Task: estimate the optB88-vdW result for HfZr2C2 (R-3m) (on the lattice of HfTi2C2).
Answer: density of electronic states g(E) within roughly 0.2 eV on either side of the Fermi level 0.384 states/eV per atom